Simulation summary

Within r2SCAN on HSE06 geometries, Hᵢ–Hᵢ in baddeleyite-type hafnium dioxide (charge -1, spin 1/2, about Ci symmetry, nucleus: Hf with 2 H at 2.05 to 2.49 Å and 7 O at 2.07 to 2.28 Å, 2.05 Å from the atom with the most spin, mean of 2 alike) (remark: hardly checked against measurements for such a metal; this charge is never the stable one; the orbital term is left out, and may be large; the isotropic part lacks core polarization) is found to have an isotropic hyperfine coupling constant of ¹⁷⁷Hf of 59.9 MHz and an axial part (A∥ − A_iso)/2 of the ¹⁷⁷Hf hyperfine tensor of 7.87 MHz.